First-principles data

| crystal | space group | method | result |
|---|---|---|---|
| fluorite-type cobalt disilicide | - | r2SCAN+DMFT at 600 K with a fixed double counting | share of the density of states projected onto magnetic ions at the poorer gap edge in dynamical mean-field theory (0 if there is no gap or a wide band sets it) 0.00 % |
| Mn₄CoGe | Cmmm, orthorhombic | DFT (r2SCAN) | stabilisation energy of spiral magnetic order with respect to the lowest-energy collinear order 0.0 meV per magnetic atom; spin-spiral rotation angle per unit length 0 ° per nm; departure from collinearity between the closest mutually rotated neighbouring moments in the spiral 0.00 degrees; fraction of the spin-twist energy cost canceled by competing exchange interactions 50 % |